Within scalar-relativistic ωB97M-V, a single gas-phase pair of neutral Mn and Co atoms (head-on approach along the lowest potential curve found, at the stated c.m. energy) (remark: not checked against measurements) is found to have a r_min at 1 eV of 1.916 angstrom, a r_min at 3 eV of 1.665 angstrom, a r_min at 10 eV of 1.367 angstrom, a r_min at 30 eV of 1.131 angstrom, a r_min at 100 eV of 0.906 angstrom and a r_min at 300 eV of 0.704 angstrom.
a single gas-phase pair of neutral Cr and Cs atoms (head-on approach along the lowest potential curve found, at the stated c.m. energy) was studied in scalar-relativistic PBE0 (remark: not checked against measurements), where its r_min at 1 eV equals 2.352 angstrom, its r_min at 3 eV equals 2.065 angstrom, its r_min at 10 eV equals 1.735 angstrom, its r_min at 30 eV equals 1.439 angstrom, its r_min at 100 eV equals 1.129 angstrom and its r_min at 300 eV equals 0.871 angstrom.